Ca2Cu4Si3P [P4mm], substitutional C impurity at the P site (C(P)), 1 in 4; r2SCAN; energy of substitution: 3.1 eV
Sc6ZnSe5 [C2/m], (010) surface, 17.2 Å film; PBEsol; density of states within about 0.2 eV of the Fermi energy: 0.471 states/eV per atom
VNi7 [Fm-3m], substitutional Cr impurity at the vanadium site (Cr(V)), 1 in 4; PBEsol; density of states within about 0.4 eV of the Fermi energy: 1.485 states/eV per atom; electron spin polarization in an energy window around EF: -11.61 %; total magnetization of the cell: 7.96 μ_B; maximum site-projected spin moment: 1.854 μ_B
FeCoPtNi [R3m], (11-20) surface plane, 6.5 Å film; PBEsol; density of states within about 0.2 eV of the Fermi energy: 1.181 states/eV per atom; electron spin polarization in an energy window around EF: -58.60 %; maximum site-projected spin moment: 2.981 μ_B
Si2N2O [Cmc21], Na substituting for Si, 1 in 12; MACE-MPA-0 (machine-learned potential); energy of substitution: 7.7 eV
PdAl3 [P21/m], substitutional Zn impurity at the Al site (Zn(Al)) (3-fold site), 1 in 36; PBEsol; energy of substitution: 0.0 eV
Sn6AsTe3S2 [C2/m], Bi substituting for Sn (site 1 of 2), 1 in 18; PET-OMAD-S (machine-learned potential); energy of substitution: 0.2 eV
NbTi2C3 [P-3m1], (10-10) surface, 8.0 Å film; HSE06; work function φ: 4.0 eV
ScNbO4 [C2/m], (110) surface, 7.4 Å film; PBEsol; surface energy σ: 0.7 J m-2
Nb5Mo [P4/mmm], substitutional Mn impurity at the Nb site (Mn(Nb)) (site 1 of 3), 1 in 20; OFR2; density of states within about 0.4 eV of the Fermi energy: 1.125 states/eV per atom
Sc8C3NS3 [R-3m]; r2SCAN+SOC; density of states within about 0.4 eV of the Fermi energy: 0.295 states/eV per atom
EuCdSn [P63mc], (10-10) surface plane, 4.2 Å film; HSE06; calculated band gap: 0.0 eV
SnGe5C2 [Cm], substitutional P impurity at the C site (P(C)) (next to 4 Ge), 1 in 8; LDA; density of states within about 0.4 eV of the Fermi energy: 0.122 states/eV per atom
CsRbCaH4 [Cmcm]; r2SCAN; atomic volume: 22 A^3/atom
Ta3Mo2 [P4/mmm], neutral vacant Mo site (Vac(Mo)) (site 2 of 2), 40-atom cell, Ta-rich; PBEsol; formation enthalpy: 2.9 eV
LaPtPdGa2 [P4/nmm], (100) surface, 4.3 Å film; PBEsol; work function φ: 3.2 eV
ZnAl2Se2S2 [P-42m]; PBEsol; electron effective mass: 0.27 m_0
WMoRh2Co4 [Amm2]; PBEsol; density of states within about 0.4 eV of the Fermi energy: 0.829 states/eV per atom; electron spin polarization in an energy window around EF: -2.22 %; maximum site-projected spin moment: 0.516 μ_B
SrCaAg [C2/m], (010) surface plane, 8.7 Å film; r2SCAN; work function φ: 2.8 eV
Y2Au3AgGa4 [P-4m2], neutral antisite Au on the Ga sublattice (Au(Ga)) (site 3 of 3), 30-atom cell, from the pure elements; r2SCAN; formation enthalpy: 0.7 eV
YFe2O4 [P2/m]; HISS (remark: doubtful: the cells may differ in a second way, such as a distortion that only some of them made, so their differences needn't come from the stated change); calculated widest band gap in the vicinity of the Fermi level: 1.633 eV; calculated highest occupied to lowest unoccupied eigenvalue gap: 1.441 eV; maximum site-projected spin moment: 3.854 μ_B
Sc3ZrO [Pm-3m], neutral vacant Sc site (Vac(Sc)), 40-atom cell; r2SCAN+SOC; density of states within about 0.4 eV of the Fermi energy: 1.282 states/eV per atom
Ba2Y2Bi2S [I4/mmm], (100) surface, 10.3 Å film; rev-vdW-DF2; work function φ: 2.8 eV
SrLa2InN [P2/m], substitutional Al impurity at the In site (Al(In)), 1 in 6; r2SCAN; a-axis lattice constant: 5.131 Å; unit cell dimension b: 5.130 Å; c-axis lattice parameter: 5.245 Å; average bond length at the dopant site (12 nearest neighbors): 3.641 Å; atomic volume change ΔΩ/Ω0: -0.367 %
CaLa2Ni4Ga2 [C2/m], (001) surface, 8.0 Å film; HSE06; density of states within about 0.2 eV of the Fermi energy: 0.494 states/eV per atom
CrRh2, (010) film, about 14 Å thick ({10-10} on the underlying hexagonal axes), with Ir for the outermost Rh; LDA; density of states within about 0.2 eV of the Fermi energy: 1.260 states/eV per atom
Ba2Al3GaSe8 [Pm]; PBEsol; polycrystalline longitudinal sound velocity: 3.469 km/s; polycrystalline transverse sound velocity: 1.961 km/s; Debye temperature from elastic wave velocities: 213.3 K
TiAl2 [I4/mmm], neutral vacant Ti site (Vac(Ti)), 27-atom cell; r2SCAN; density of states within about 0.4 eV of the Fermi energy: 0.607 states/eV per atom
Ti5InBi2 [I4/mcm]; OFR2 (remark: doubtful: it includes the strain energy of another functional's geometry); formation energy from the elements: -0.2 eV atom⁻¹
LaIrAuAl5 [Imm2]; BLYP; density of states within about 0.2 eV of the Fermi energy: 0.324 states/eV per atom
Ca2MgPd3Sb4 [P-4m2], Y substituting for Ca, 1 in 8; r2SCAN; a-axis lattice constant: 4.404 Å; c-axis lattice parameter: 11.91 Å; average bond length at the dopant site (16 nearest neighbors): 3.514 Å; atomic volume change ΔΩ/Ω0: -0.378 %
Ca4MgIn3 [R-3m], substitutional Ga impurity at the In site (Ga(In)) (14-fold site), 1 in 12; HSEsol; density of states within about 0.4 eV of the Fermi energy: 0.374 states/eV per atom